* low-density non-crystalline InGaZnO4 (mass density 5.53 g/cm³), O atom (bonded to 2 In, 1 Ga and 1 Zn; 3.06 Å from the defect) at an O vacancy (charge +2; the missing O was bonded to 2 In and 1 Ga; nearest metals In at 2.1 Å, In at 2.5 Å, Ga at 2.6 Å, Ga at 3.2 Å and Zn at 3.6 Å): r2SCAN meta-GGA (remark: not checked against measurements; a learned potential made the glass; includes a lasting rearrangement of the glass; without the cell's charged background, about 0.2 eV higher per unit of positive charge; with the core hole its sign may differ) initial-state contribution to the O 1s binding energy shift from the average over O atoms in the defect-free film 0.47 eV, O 1s binding energy shift without final-state effects, relative to the same atom in the absence of the defect -0.02 eV